Computed values

[MS2] trigonal HfTiSi2C4 (P3m1), superlattice with a 1 + 1 repeat (remark: doubtful: it includes the strain energy of another functional's geometry): energy of formation = 0.0 eV per atom